Calculated properties

O3-NaTiO2 (10-14) [No. 166]; r²SCAN; electron work function 1.56 eV